monoclinic ZrO2 (space group P21/c), Ga on Zr's site next to Sc on Zr's site, charge -1, spin 1/2, about C1 symmetry, nucleus: Zr with 7 O at 2.05 to 2.27 Å, 3.68 Å from the atom with the most spin
functional: DD-PBE0 on HSE06 geometries
remark: this charge is never the stable one; the isotropic part lacks core polarization
axial hyperfine parameter b of ⁹¹Zr (defined by A∥ = a + 2b): -0.13 MHz